Computed values

r2SCAN+U gives K₂CuP₂O₇ (space group Pnma, No. 62) a net magnetic moment μ of 0.00 Bohr magnetons per atom.